AgAuGe2Se2S4 (Cm, No. 8) | r2SCAN+D3(BJ) | bulk modulus 24 GPa
Sc4Ir2Cu intermetallic (R-3m, No. 166) | DFT-PBEsol | bulk modulus 123 GPa
strontium cadmium oxide (Sr2CdO3) (Immm, No. 71) | MACE-MPA-0 (machine-learned potential) | bulk modulus 92 GPa
Mo4Pt3Ir intermetallic (Cmm2, No. 35) | DFT-PBEsol | bulk modulus 315 GPa
Ti6PdSb (Pm-3) | MACE-MPA-0 (machine-learned potential) | bulk modulus 148 GPa
CsRbNa2ZrTiO6 (Amm2, No. 38) | DFT-PBEsol | bulk modulus 57 GPa
Hf3ZrCN3 (I4mm, No. 107) | DFT-PBEsol | bulk modulus 271 GPa
Ta2Co3Ni intermetallic (R-3m, No. 166) | EAM (force field) | bulk modulus 187 GPa
Li2MgHgF6 (R3) | PET-MAD-S 1.6 (machine-learned potential) | bulk modulus 60 GPa
Rb2ZnGeTe4 (I-42m, No. 121) | PET-OMAD-S (machine-learned potential) | bulk modulus 20 GPa
WCo2Ni intermetallic (P4/mmm, No. 123) | hybrid DFT (HSE06) | bulk modulus 303 GPa
MoTaNb2W4 intermetallic (C2/m, No. 12) | PET-OMat-S (machine-learned potential) | bulk modulus 245 GPa
Ta2IrCo5 intermetallic (Amm2, No. 38) | DFT-PBEsol | bulk modulus 287 GPa
gold vanadium telluride (Au3VTe4) (P-43m, No. 215) | PET-OMAD-S (machine-learned potential) | bulk modulus 24 GPa
scandium zirconium carbide (Sc4ZrC4) (I4/m, No. 87) | DFT-PBEsol | bulk modulus 134 GPa
cesium magnesium thallium fluoride (CsMgTlF4) (I4mm, No. 107) | PET-MAD-S 1.6 (machine-learned potential) | bulk modulus 37 GPa
platinum aluminum silicide (Pt5AlSi) (P4/mmm, No. 123) | hybrid DFT (HSE06) | bulk modulus 239 GPa
Sr2ZnAl7 (P-4m2) | DFT-PBEsol | bulk modulus 58 GPa
Ga2Al2As3Bi (Cmm2, No. 35) | DFT (r2SCAN) | bulk modulus 64 GPa
GaAl3As2Bi2 (Cm) | PET-OMAD-S (machine-learned potential) | bulk modulus 52 GPa
TaRhCo intermetallic (P6_3/mmc, No. 194) | DFT (r2SCAN) | bulk modulus 269 GPa
Y2SbTe (R3m, No. 160) | DFT-PBEsol | bulk modulus 65 GPa
Lu3ScC2F4 (Cm) | SevenNet-l3i5+D3(BJ) (machine-learned potential) | bulk modulus 79 GPa
titanium telluride (TiTe4) (P4/mcc, No. 124) | DFT-PBEsol | bulk modulus 37 GPa
zirconium tin platinum sulfide (ZrSnPtS6) (P3m1, No. 156) | rVV10 | bulk modulus 43 GPa
Cd6Se2TeS3 (P1, No. 1) | Stillinger-Weber (force field) | bulk modulus 55 GPa
ZrAuAl2 intermetallic (P4/mmm, No. 123) | hybrid DFT (HSE06) | bulk modulus 125 GPa
In3BP4 (Amm2, No. 38) | SG4 | bulk modulus 76 GPa
YLu5Ru4In2 intermetallic (I4/mmm, No. 139) | DFT-PBEsol | bulk modulus 102 GPa
Ca2SrO3 (P-3m1) | DFT (r2SCAN) | bulk modulus 108 GPa
Hg3ZnSeTe3 (Cm, No. 8) | DFT (r2SCAN) | bulk modulus 44 GPa
In6PAs2Sb3 (P3m1, No. 156) | DFT-PBEsol | bulk modulus 49 GPa